Calculated properties

When a substitutional phosphorus impurity at the sulfur site (P_{S}) in Cd4SSe3 (P-43m, #215) (1 out of 4) is calculated with GGA-PBE, the substitution energy E_sub is 2.08 eV.
We ran MACE-MPA-0 (machine-learned potential) on a substitutional tin impurity at the gallium site (Sn_{Ga}) in GaIn3N4 (P3m1, #156) (1 out of 4) and found that its substitution energy E_sub is 1.17 eV.
When a substitutional phosphorus impurity at the sulfur site (P_{S}) (next to 3 Sb) in NbS4Sb (P-6m2, #187) (1 out of 16) is calculated with PBE+D3(BJ), the substitution energy E_sub is 0.98 eV.
When Mn substituting for Cu in RbCuO (I4/mmm) (1 in 12) is calculated with GGA-PBEsol, the substitution energy E_sub is 0.25 eV.
When a substitutional lead impurity at the antimony site (Pb_{Sb}) (site 2 of 2) in GeSb2Te4 (R3m, #160) (1 out of 8) is calculated with rev-vdW-DF2, the substitution energy E_sub is -0.39 eV.
When a substitutional sulfur impurity at the selenium site (S_{Se}) in rock-salt PbSe (1 out of 16) is calculated with GGA-PBEsol, the substitution energy E_sub is 0.01 eV.
We ran GGA-PBEsol on Cd substituting for Gd in GdBi2O4I (P4/mmm) (1 in 4) and found that its substitution energy E_sub is 7.89 eV.
We ran optB88-vdW on a substitutional gallium impurity at the tin site (Ga_{Sn}) in S2Se2SnTi (P3m1, #156) (1 out of 4) (remark: doubtful: it includes the strain energy of another functional's geometry) and found that its substitution energy E_sub is -0.05 eV.
We ran GGA-PBEsol on a substitutional germanium impurity at the arsenic site (Ge_{As}) in AsCu4Sb (P4mm, #99) (1 out of 4) and found that its substitution energy E_sub is 0.06 eV.
We ran SevenNet-0 (machine-learned potential) on a substitutional aluminum impurity at the zirconium site (Al_{Zr}) in NbS3TeZr (P3m1, #156) (1 out of 4) (remark: doubtful: it includes the strain energy of another functional's geometry) and found that its substitution energy E_sub is 1.12 eV.
We ran GGA-PBEsol on Mn substituting for Ir in fcc Ir (Fm-3m) (1 in 27) and found that its substitution energy E_sub is -0.78 eV.
When a substitutional nitrogen impurity at the oxygen site (N_{O}) (1-fold site) in CuO6Pb2Te (I4/m, #87) (1 out of 30) is calculated with GGA-PBEsol, the substitution energy E_sub is 4.39 eV.
When Bi substituting for Ge in SnGeSTe (R3m) (1 in 7) is calculated with LDA (remark: doubtful: it includes the strain energy of another functional's geometry), the substitution energy E_sub is 0.57 eV.
We ran SevenNet-0 (machine-learned potential) on a substitutional lead impurity at the strontium site (Pb_{Sr}) in cubic perovskite O3SrTi (1 out of 8) and found that its substitution energy E_sub is 4.25 eV.
When Cu substituting for Mg (site 1 of 2) in MgZn2O3 (P3m1) (1 in 6) is calculated with PET-OMat-S (machine-learned potential), the substitution energy E_sub is 4.92 eV.
When a substitutional phosphorus impurity at the silicon site (P_{Si}) (site 1 of 5) in Ge3Si5 (Pm, #6) (1 out of 20) is calculated with MACE-MPA-0 (machine-learned potential), the substitution energy E_sub is -0.10 eV.
We ran GGA-PBEsol on a substitutional silicon impurity at the gallium site (Si_{Ga}) in GaInS3 (R3c, #161) (1 out of 8) (remark: doubtful) and found that its substitution energy E_sub is 0.65 eV.
When a substitutional selenium impurity at the phosphorus site (Se_{P}) in BaP2Zn2 (I4/mmm, #139) (1 out of 10) is calculated with r²SCAN, the substitution energy E_sub is -0.29 eV.
When a substitutional gold impurity at the zinc site (Au_{Zn}) in Ba2Sb2Zn (C2/c, #15) (1 out of 6) is calculated with GGA-PBE (remark: doubtful: it includes the strain energy of another functional's geometry), the substitution energy E_sub is 0.30 eV.
When a substitutional silver impurity at the palladium site (Ag_{Pd}) in kotulskite (PdTe) (1 out of 16) is calculated with GGA-PBEsol, the substitution energy E_sub is 0.75 eV.
We ran LDA on a substitutional antimony impurity at the tellurium site (Sb_{Te}) (site 1 of 4) in BrMoTe4 (P-1, #2) (1 out of 16) (remark: doubtful: it includes the strain energy of another functional's geometry) and found that its substitution energy E_sub is 0.77 eV.
We ran r²SCAN on a substitutional lead impurity at the gallium site (Pb_{Ga}) (site 3 of 4) in AsGa6P5 (R3, #146) (1 out of 12) (remark: doubtful: it includes the strain energy of another functional's geometry) and found that its substitution energy E_sub is 2.23 eV.
We ran SevenNet-l3i5+D3(BJ) (machine-learned potential) on a substitutional selenium impurity at the tellurium site (Se_{Te}) in Mo2S3Te (P3m1, #156) (1 out of 4) and found that its substitution energy E_sub is -0.99 eV.
When a substitutional silicon impurity at the antimony site (Si_{Sb}) (site 3 of 5) in BiSb5Te6 (P3m1, #156) (1 out of 15) is calculated with LDA (remark: doubtful: it includes the strain energy of another functional's geometry), the substitution energy E_sub is 0.69 eV.